Computed values

| Crystal | System | Theory | Remark | ⟨d_bond⟩ in cation layer 1 from the surface (both faces averaged) [Å] | ⟨d_bond⟩ in cation layer 2 from the surface (both faces averaged) [Å] | ⟨d_bond⟩ in cation layer 3 from the surface (both faces averaged) [Å] |
|---|---|---|---|---|---|---|
| isolated slab with 6 metal-atom layers built from bulk P21/c HfO₂ in the (1̄01) orientation | clean slab | r2SCAN+rVV10 | not checked against measurements | 2.029 | 2.120 | 2.146 |